DFT results

1. LiNb3O8 (lithium triniobate) (space group P2_1/c): HSE06 E_form -2.72 eV atom⁻¹